DFT results

ZrSnTe4 (C2/m)
functional: rVV10
average distance d_avg from Sn to the 8 nearest atoms: 3.278 Å

Ni6InSnBiSb (Pmm2)
functional: GGA-PBEsol
average distance d_avg from Sn to the 8 nearest atoms: 2.693 Å